CoNi2Si6 [P-3m1], (10-10) surface, 6.6 Å film; MACE-MPA-0 (machine-learned potential); E$_{surf}$ 1.43 J m-2
Ir$_2$ZnSi$_2$ [P$\bar{3}$m1]; GGA-PBEsol; electronic density of states near the Fermi level (within about 0.2 eV) 0.316 states/eV per atom
TaNbN2 [Pmm2], (010) surface, 13.2 Å film; r²SCAN; E$_{surf}$ 3.32 J m-2
HfSeTe [P3m1], two-dimensional (2D) nanosheet, thickness of 4 layers; PBE+D3(BJ); nearest-neighbor distance averaged over all atoms 2.736 Å; out-of-plane distance between the outermost atoms 22.54 Å; avg. interlayer spacing 6.384 Å
γ-SnF$_2$; GGA-PBEsol; a-axis lattice constant 5.049 Å; lattice parameter c 8.183 Å; ρ 4.990 g/cm³; nearest-neighbor distance averaged over all atoms 2.127 Å; avg. distance from Sn to its 4 NNs 2.225 Å [experimental value: SnF2 (C2/c): density = 4.85 g/cm³ (293 K)]
ScTaO$_4$ [Cmc2$_1$]; GGA-PBE; atomic volume 13.1 Å³ per atom
gamma-LiAlO$_2$, (001) surface, 7.8 Å thick film; RPBE; CBM depth below vacuum 2.27 eV
InSb-I, (110) surface, 14.1 Å thick film; DFT-LDA; IP 4.73 eV [experimental value: ionisation energy = 4.77 eV (single crystal, (110) face, photoelectric threshold)]